Compound; Space group; System; Theory; net magnetization [Bohr magnetons per atom]
DyIrSi3; I4mm; -; LDA (VWN); 0.93
Mn6InGaC2; Fm-3m; +1% uniaxial strain along [001]; r²SCAN; 1.97